DFT results

amorphous SiO$_{2}$ with 4.1 OH/nm², reaction O-H* + InMe3 → O-InMe2* + CH4 (InMe3 = trimethylindium) at a full inhibitor layer of (dimethylamino)trimethylsilane (bound by SiMe3(NMe2) + H* → SiC3H9* + C2H7N; 2.8 per nm²), 1.45 nm² cell by ωB97M-V//r2SCAN+rVV10 (remark: not checked against measurements; one patch of a glass that a learned potential made; the slab has a lower form) => transition-state level, with the zero of energy at the separated reactants 0.68 eV, transition-state energy relative to the adsorbed state 1.39 eV, shift of the transition-state energy by the inhibitor, inhibited less uninhibited surface, each at its best site 1.09 eV, reaction energy from the separated reactants to the adsorbed products -0.92 eV, overall energy change of reaction from isolated reactants to isolated products -1.15 eV